In2AsBi (I-42d)
functional: DFT (PBEsol)
formation energy: -0.05 eV/atom

ordered InP₀.₅As₀.₅ (Pmn2₁)
functional: PET-OMAD-S (machine-learned potential)
formation energy: -0.20 eV/atom